Simulation summary

NiNbGe2 (P4/nmm), no spin | DFT (LDA) (remark: doubtful: the average over energy may be far from the value at the Fermi level itself, and can even change the other way) | DOS near E_F (about ±0.4 eV) 0.606 states/eV per atom
trigonal C1 Cr1 Ga1 V1 (P3m1, #156), P3m1 site ordering, fraction of unlike pairs = 33% | DFT-r2SCAN | DOS near E_F (about ±0.4 eV) 0.719 states/eV per atom | energy relative to the P63mc ordering 1.136 meV atom⁻¹
orthorhombic Co2 N1 (Pnnm, #58) | r2SCAN+SOC | DOS near E_F (about ±0.4 eV) 0.819 states/eV per atom
tetragonal Ga5 Hf1 Mn2 (I4/mmm, #139), AFM, alternating (110) planes | DFT-PBEsol | DOS near E_F (about ±0.4 eV) 0.585 states/eV per atom | maximum site-projected spin moment 2.231 μB | energy relative to the FM-initialized state 166.1 meV per Mn atom
tetragonal Al1 Fe1 Rh2 (P4/mmm, #123), two-up, one-down spin sequence | DFT-r2SCAN | DOS near E_F (about ±0.4 eV) 0.484 states/eV per atom | spin polarisation of the electronic states near the Fermi level -17.42 % | maximum site-projected spin moment 3.594 μB | total energy with respect to the ferromagnetically initialised state 131.9 meV per Fe atom
orthorhombic Mn2 N3 Sr1 (Cmcm, #63) | DFT-PBEsol | DOS near E_F (about ±0.4 eV) 0.577 states/eV per atom
Ti2P (Pnma) | DFT-HSE06 | DOS near E_F (about ±0.4 eV) 0.538 states/eV per atom
HfZrC2 (P-3m1) | DFT-PBEsol | DOS near E_F (about ±0.4 eV) 0.174 states/eV per atom | energy relative to the P63/mmc ordering 5.943 meV atom⁻¹
tetragonal As1 Co2 (I4/mmm, #139) | r2SCAN-L (remark: doubtful) | DOS near E_F (about ±0.4 eV) 0.802 states/eV per atom
trigonal Cr1 Mo2 N5 W2 (P3m1, #156) | DFT (LDA) | DOS near E_F (about ±0.4 eV) 0.648 states/eV per atom
YLu5Ru4Ni2 (I4/mmm), at 4.5 GPa | DFT-r2SCAN | DOS near E_F (about ±0.4 eV) 0.459 states/eV per atom
VSn4Te10 (P-3m1) | TASK | DOS near E_F (about ±0.4 eV) 0.612 states/eV per atom | spin polarisation of the electronic states near the Fermi level 21.05 % | maximum site-projected spin moment 2.464 μB